Task: estimate the PET-OMat-S (machine-learned potential) result for ScFeMo4 (C2/m).
Answer: volume 15.8 Å³ per atom